- Ru [No. 194], Cl-H complex (off-center substitutional Cl at the Ru site, interstitial H), 96-site supercell, 2.37 Å apart, sharing no host neighbours, Cl beside 3 Ru, H beside 5 Ru: RPBE on rescaled r²SCAN geometries (remark: not checked against measurements; may include binding to the vacancy beside Cl) binding energy E_b (positive values indicate an attractive interaction) 0.287 eV
- isolated slab with 6 metal-atom layers built from bulk P21/c HfO2 in the (001) orientation, 2×1 cell, bare, doped with 2 Sm for Hf and 1 O vacancy per 53 Å² cell, dopants in the outermost cation layer: r²SCAN+rVV10 (remark: this method missed its lab check; includes a lasting rearrangement of the host; the doped film is only metastable with the dopants in the middle) segregation energy relative to the film midplane, with E_seg < 0 meaning segregation is favourable -1.402 eV per Sm
- interstitial H near the interface of pseudomorphic Si on Si0.75Ge0.25(001), 4.1 Å into the Si0.75Ge0.25 from interface 1, bonded to 2 Si at charge +1, bonded to 1 Si at charge -1, Fermi level at the VBM of Si0.75Ge0.25, against H2 molecules: HSE06 (remark: one site in one model; not checked against measurements) E_f (q = +1) 1.01 eV, E_f (q = 0) 1.73 eV, E_f (q = -1) 2.06 eV
- zinc-blende GaP [F-43m], Mg on Ga's site next to a vacancy of P, charge -3, spin 1/2, about Cs symmetry, nucleus: Ga with 4 P at 2.35 to 2.38 Å, 4.17 Å from the atom with the most spin, mean of 2 alike: PBEsol on HSE06 geometries (remark: the isotropic part lacks core polarization) ⁶⁹Ga isotropic hyperfine coupling 129 MHz, axial hyperfine coupling constant b of ⁶⁹Ga (with A∥ = a + 2b) 5.83 MHz
- TS for inward diffusion of F at Si-terminated ZrSi2(021), axes c < a < b, the most weakly bound atom of an adsorbed layer of 9.8 F atoms/nm² (6 per cell), with the others left on the surface, between its most stable site on the surface and that up to 2.58 Å deep: rev-vdW-DF2 (remark: a whole plane shifted sideways, so it may depend on the slab's size; the saddle leads to a state with another adatom moved) ν_⊥(F) (lower of two modes perpendicular to the path, fixed host) 301 cm^-1, higher of the two F vibrational frequencies perpendicular to the path (host atoms fixed) 454 cm^-1
- NaCl [No. 225], in shear on (110) along [1-10], other stresses relaxed: HSE06 on r²SCAN geometries (remark: past the first instability in r2SCAN; on a coarse k-mesh that may miss the band edges) band gap at the r2SCAN maximum stress 6.22 eV
- β-ZrF4(100) with one extra ZrF4 unit, ligand transfer F* + B(CH3)3 → CH3* + BF(CH3)2, which hands CH3 to the added Zr atom (originally bonded to 6 F), 1.54 nm² cell: transition-state theory on ωB97M-V//r²SCAN+rVV10 (remark: r2SCAN+rVV10 missed its lab check on barriers; a lower path may exist; the products lie above the transition state) lg(r/s⁻¹) per free surface site at 150 °C, starting from the gas at a pressure of 1 Torr -4.6, lg(r/s⁻¹) per free surface site at 250 °C, starting from the gas at a pressure of 1 Torr -3.9, lg(r/s⁻¹) per free surface site at 350 °C, starting from the gas at a pressure of 1 Torr -3.4, log10 of the unimolecular rate constant in s⁻¹ at 150 °C, adsorbed state to transition state 4.3, log10 of the unimolecular rate constant in s⁻¹ at 250 °C, adsorbed state to transition state 5.6, log10 of the unimolecular rate constant in s⁻¹ at 350 °C, adsorbed state to transition state 6.4
- diamond(110) otherwise covered with H, reaction CH3* → CH2* + H* (decomposition of an adsorbed fragment; the group's H moves to a surface C atom that is bonded to its site) at two bonded surface atoms (C-CH3 and bare C), 1.07 nm² cell: r²SCAN+rVV10 d(H–C) of the new bond in the product 1.09 Å
- a-ZnSnO3, reaction Zn-O + NH3 → Zn-NH2 + H-O of one molecule with one Zn-O bond, at one 1.91 Å bond picked as typical, with the attacked Zn bonded to 4 O, and the leaving O to 2 Zn and 1 Sn at angles of 103° and 117° to the bond, at the transition state: r²SCAN+rVV10 (remark: a learned potential made the glass; other bonds change too) net charge on the attacked Zn by Bader partitioning 1.27 e, Bader charge on the leaving O atom -1.27 e, net Bader charge on the reacting molecule's N -1.40 e, AIM charge on the hydrogen atom being transferred 0.57 e
- MgZnO2 [Pmc21], Ir on Zn's site, an ordered alloy: HSE06 free-to-bound emission linewidth at room temperature (electron capture in charge state +2) 0.73 eV
- H2O2* dissociation to OOH* + H* on CO/Rh(111) with 9.9 CO species/nm², 1.01 nm² cell: harmonic transition-state theory on r²SCAN+rVV10//rev-vdW-DF2 (remark: the same calculation in rev-vdW-DF2 missed its lab check on clean surfaces' barriers; an adsorbed state may be short-lived; the slab's lower magnetic state isn't used) lg(k_rev/s⁻¹) at 300 °C, site-normalised, unit coverages 6.9
- periclase (MgO), Pb_{Mg} center, charge +2, atom: Mg with 6 O at 2.04 to 2.17 Å, 3.1 Å from the defect: PBEsol ΔSCF on r²SCAN geometries (remark: such values missed their lab check, which had only other elements; the frozen core may make Mg's shifts 10 to 20% too large) binding-energy shift of the Mg 2p photoemission peak from its position in the defect-free material 0.87 eV
- the aqueous cleavage of the Si-Si bond of SiF3-SiH2PH2 (a cluster model of phosphorus-doped silicon) by OH⁻, 3 further explicit waters, etchant at 1 mol/L, associative path: ωB97M-V/C-PCM//B3LYP-D4 (remark: this method missed its lab check; no saddle was found, so a constrained structure stands in for it) ΔG at 25 °C from the separated reactants to the first transition state (Si–O bond formation with hydrogen transfer) 41.5 kJ/mol
- Si32C16O48H32 model of organosilicate glass (SiCOH) in which one bridge in four is CH2, reaction Si-C + CH3OH → Si-OCH3 + H-C of one molecule with one Si-C bond, at one 1.85 Å bond picked as typical, with the attacked Si bonded to 2 O and 2 C, and the leaving C to 2 H and 2 Si at angles of 109°, 109° and 110° to the bond, in the product: r²SCAN+rVV10 (remark: the glass is a bond-switching model) Si–C distance for the scissile bond (attacked to departing atom) 3.40 Å, interatomic distance from the attacked Si center to the O of the reacting molecule 1.62 Å, O(molecule)–H(transferred) distance 2.03 Å, r(leaving C···transferred H) 1.08 Å
- gas-phase dissociative electron attachment e⁻ + CrCpF → CrCp + F⁻: r²SCAN-D4//ωB97X-D3(BJ) (remark: not checked against measurements) minimum energy thermochemically required for the reaction at 0 K 2.44 eV
- gaseous MoMeCl, name: chloro(methyl)molybdenum: binary-encounter-Bethe (BEB) theory on G0W0 levels//ωB97X-D3(BJ) (remark: not checked against measurements) electron-impact ionisation rate coefficient for Maxwellian electrons at kT = 2 eV 7e-16 m³/s, electron-impact ionisation rate coefficient for Maxwellian electrons at kT = 3 eV 4.7e-15 m³/s, electron-impact ionisation rate coefficient for Maxwellian electrons at kT = 5 eV 2.5e-14 m³/s, electron-impact ionisation rate coefficient for Maxwellian electrons at kT = 10 eV 1.1e-13 m³/s